When wurtzite AlN with Zn replacing Al at the 180° domain wall on (10-10) (IDB* zigzag inversion boundary, net charge -1 on the defect, defect density on the wall 1 per 185 Å²) is calculated with r²SCAN+rVV10, the shortest Zn bond length at the most stable site at the domain wall is 1.98 Å, the Bader charge on Zn at the lowest-energy domain-wall site is 1.09 e, the smallest Zn bond length, lower-energy domain is 2.01 Å and the Bader atomic charge of Zn in the domain where it is most stable is 1.09 e.